Computed values

compound & theory & remark & adsorption energy from the free atom (negative if bound) [eV] \\
\hline
a single Co adatom on Ta(110) with Ge in a quarter of its top layer & RPBE & the same calculation in r2SCAN+rVV10 missed its lab check on metal adatoms; a lower site may have been missed; the adatom is metastable, as it's lower once it enters or rearranges the surface; the clean slab's structure differs between functionals; the added element's arrangement is assumed & -4.268 \\
isolated Na adatom on the clean (010) surface of NiSi (space group Pnma, shortest axis b) & rev-vdW-DF2 & the same calculation in r2SCAN+rVV10 missed its lab check on metal adatoms; the thin slab distorts; the surface is metastable, as it has a lower form & -2.169 \\
individual Ti atom on the (111) surface of Au & r2SCAN+rVV10 & this method missed its lab check on metal adatoms; the adatom is metastable, as it's lower once it enters or rearranges the surface & -3.605 \\
Zr monomer on bare TiC(100) & RPBE & the same calculation in r2SCAN+rVV10 missed its lab check on metal adatoms & -4.239 \\
individual Mg atom on the (100) surface of Mo & PBEsol & the same calculation in r2SCAN+rVV10 missed its lab check on metal adatoms & -2.420 \\
individual Re atom on the (100) surface of Ir & RPBE & the same calculation in r2SCAN+rVV10 missed its lab check on metal adatoms & -6.100 \\
a single V adatom on bare GaN(10-10) & r2SCAN+rVV10 & this method missed its lab check on metal adatoms; a lower site may have been missed; the adatom is metastable, as it's lower once it enters or rearranges the surface; functionals disagree on its spin & -3.540 \\
a single Cr adatom on bare CoSi2(111), ending in a Si-Co-Si trilayer & rev-vdW-DF2 & the same calculation in r2SCAN+rVV10 missed its lab check on metal adatoms; functionals disagree on its spin & -4.158 \\
a single Al adatom on W(110) under 1.5% of biaxial compression & r2SCAN+rVV10 & this method missed its lab check on metal adatoms & -4.264 \\
single P adatom on a WSe2 monolayer & rev-vdW-DF2 & not checked against measurements & -0.520 \\
a single Mg adatom on Zn(0001) & r2SCAN+rVV10 & this method missed its lab check on metal adatoms & -0.744 \\
one Co adatom on 0.25 ML C/Cu(100) & r2SCAN+rVV10 & this method missed its lab check on metal adatoms; the added element's arrangement is assumed & -3.358 \\
single Ti adatom on a MoTe2 monolayer & PBEsol & the same calculation in r2SCAN+rVV10 missed its lab check on metal adatoms; a closer site of lower spin may have been missed & -2.377 \\
individual Zn atom on the (100) surface of Rh & PBEsol & the same calculation in r2SCAN+rVV10 missed its lab check on metal adatoms & -2.574 \\
a single V adatom on TiN(111), with a full layer of O in the places of the next N & RPBE & the same calculation in r2SCAN+rVV10 missed its lab check on metal adatoms; functionals disagree on its spin; an idealized termination & -3.785 \\
a single Sn adatom on Pt(100) & r2SCAN+rVV10 & this method missed its lab check on metal adatoms & -6.170 \\
a single S adatom on Nb(110) & r2SCAN+rVV10 & not checked against measurements & -6.798 \\
one Sb adatom on Si(111):F (one F on each surface Si) & PBEsol & not checked against measurements; the adatom is metastable, as it's lower once it enters or rearranges the surface; an idealized termination & -0.038 \\
a single S adatom on monolayer 1T-ZrS2 & HSE06+D3(BJ)//r2SCAN+rVV10 & not checked against measurements & -2.482 \\
Pd monomer on bare AlN(10-10) & rev-vdW-DF2 & the same calculation in r2SCAN+rVV10 missed its lab check on metal adatoms & -2.834 \\
isolated O adatom on clean β-Mo2N(001) & r2SCAN+rVV10 & not checked against measurements; the slab's magnetism may be an artefact & -6.150 \\
individual S atom on the (111) surface of Al & RPBE & not checked against measurements & -4.709 \\